Computed values

[the RPA on formation and cohesion (on r2SCAN's orbitals)] Ti2ZnN (P63/mmc): E_coh (RPA) = 4.80 eV per atom
[the RPA on formation and cohesion (on r2SCAN's orbitals)] MgNi5As2 (Immm): E_coh (RPA) = 3.79 eV per atom